Calculated properties

## Fe2Co4AlGe (No. 166)
r2SCAN meta-GGA results
computed band gap: 0.00 eV

## In2GeS5 (C2/m)
r2SCAN meta-GGA results
computed band gap: 1.65 eV

## NiCu2GeP4 (No. 31)
r2SCAN+rVV10 results
computed band gap: 0.00 eV

## Cu2CdSiS4 (I-42m)
HSE06 hybrid DFT results
computed band gap: 2.36 eV
expt.: Cu2CdSiS4 (wurtz-stannite, Pmn21): band gap = 2.45 eV (300 K, indirect)

## brannerite-type MgV2O6
HSE06 hybrid DFT results
computed band gap: 4.16 eV

## Ba2Co5P4 (No. 12)
r2SCAN meta-GGA results
computed band gap: 0.00 eV

## α-Na2PtO3 (C2/c)
HSE06 hybrid DFT results
computed band gap: 3.21 eV

## ReFePt2 (No. 139)
r2SCAN meta-GGA results
computed band gap: 0.00 eV

## Mn2GeVTe2 (No. 63)
r2SCAN+rVV10 results
computed band gap: 0.00 eV

## NiZrSe5 (No. 31)
HSE06+D3 results
computed band gap: 0.00 eV

## Mg2HfAs (No. 129)
r2SCAN+rVV10 results
computed band gap: 0.00 eV

## TcO3 (Pnma)
HSE06 hybrid DFT results
computed band gap: 1.76 eV

## GeAs2Se5 (P21)
r2SCAN+rVV10 results
computed band gap: 0.62 eV

## RbTlO2 (No. 122)
HSE06 hybrid DFT results
computed band gap: 1.69 eV

## La7Bi2Br6 (No. 225)
HSEsol results
computed band gap: 0.00 eV

## KCaZnTa2N5 (No. 9)
HSE06 hybrid DFT results
computed band gap: 3.58 eV

## ordered In0.5Al0.5Te (No. 156)
G0W0 with spin-orbit coupling results
computed band gap: 1.06 eV

## V2O5 (No. 122)
GW (G0W0 from r2SCAN) results
computed band gap: 4.95 eV
expt.: V2O5 (Pmmn): band gap = 2.3 eV

## VCu2Zn (No. 129)
r2SCAN meta-GGA results
computed band gap: 0.00 eV

## Nb2OTe2 (No. 10)
r2SCAN+rVV10 results
computed band gap: 0.00 eV

## Be2SiON2 (No. 36)
HSE06 hybrid DFT results
computed band gap: 7.03 eV

## Zn2GaSbN4 (No. 14)
r2SCAN+rVV10 results
computed band gap: 1.13 eV

## TaVS2 (No. 194)
r2SCAN+rVV10 results
computed band gap: 0.00 eV

## Yb2Si2O7 (C2/m)
r2SCAN meta-GGA results
computed band gap: 1.01 eV

## Ti2CN (No. 166)
r2SCAN meta-GGA results
computed band gap: 0.00 eV

## Ni2WO5 (No. 2)
r2SCAN+U results
computed band gap: 0.67 eV

## Rb2HfW3O12 (R-3m)
HSE06 hybrid DFT results
computed band gap: 3.97 eV

## CuGaO2 (P-6m2)
r2SCAN+U results
computed band gap: 0.00 eV
expt.: CuGaO2 (phase not stated): optical gap = 3.6 eV (direct absorption edge, at F and L points)

## Cu3MnGa2Se6 (No. 43)
r2SCAN meta-GGA results
computed band gap: 0.00 eV

## Li2Zn6MnFeO8(CO3)2 (No. 1)
r2SCAN+U results
computed band gap: 1.17 eV

## AlSeF7 (No. 1), NSP calculation
r2SCAN meta-GGA results
computed band gap: 5.32 eV

## P3N5 (No. 58)
HSE06 hybrid DFT results
computed band gap: 3.44 eV
expt.: P3N5 (amorphous): optical gap = 5.1 eV (film, approximate value)